Simulation summary

Crystal & Space group & Case & Theory & Surface formation energy [J/m2] \\
\hline
ordered W$_{0.2}$Mo$_{0.8}$C(010) slab & Amm2, No. 38 & slab thickness = 21.7 Å & PBEsol & 3.78 \\